DFT results

crystal  system  theory  remark  saddle-point energy relative to the isolated reactants [eV]  activation barrier from the adsorbed state [eV]  ETS(inhibited) − ETS(uninhibited), each at its best site [eV]
amorphous SiO₂ surface bearing 4.1 OH groups per nm²  reaction O-H* + Hf(MeCp)2Me2 → O-Hf(MeCp)2Me* + CH4 (Hf(MeCp)2Me2 = dimethylbis(methylcyclopentadienyl)hafnium) at a full inhibitor layer of (dimethylamino)trimethylsilane (bound by SiMe3(NMe2) + H* → SiC3H9* + C2H7N; 2.8 per nm²), 1.45 nm² surface unit cell  optB88-vdW//r²SCAN+rVV10  not checked against measurements; from a constrained structure, not a true saddle; one patch of a glass that a learned potential made; the slab has a lower form  1.49  2.37  2.27